DFT results

## Ta₂MoWCN (P2/m), 2 + 2 superlattice
DFT (r2SCAN) results
avg. distance from W to its 3 NNs: 2.153 angstrom
avg. distance from Mo to its 3 NNs: 2.155 angstrom